{"formula": "H-covered 2×2 AlN(0001) with adsorbed N adatoms", "case": "reaction Ga(C2H5)3(g) + H* → Ga(C2H5)2* + C2H6(g) (exchange with a surface group; the molecule's C atom bonds to the surface group's H atom, and the rest of the molecule stays on the surface) at a surface N adatom, surface cell area 1.00 nm²", "xc": "r2SCAN+rVV10", "remark": "the saddle covers only a later part of the step", "C-H distance at the transition state (a bond that the reaction forms) [Å]": 1.25, "Ga-C distance at the transition state (a bond that the reaction breaks) [Å]": 4.06, "N-H distance at the transition state (a bond that the reaction breaks) [Å]": 1.57, "lower bound on the transition state's imaginary frequency [cm-1]": 543}
{"formula": "otherwise H-covered Ge(001) with a (2×1) reconstruction", "case": "reaction CH3* + H* → CH4(g) (recombinative desorption) at the two atoms of one dimer (Ge-CH3 and Sn-H), surface cell area 2.56 nm²", "xc": "r2SCAN+rVV10", "remark": "the surface rearranged as it relaxed", "C-H distance at the transition state (a bond that the reaction forms) [Å]": 1.56, "Ge-C distance at the transition state (a bond that the reaction breaks) [Å]": 2.21, "Sn-H distance at the transition state (a bond that the reaction breaks) [Å]": 2.31, "lower bound on the transition state's imaginary frequency [cm-1]": 1240}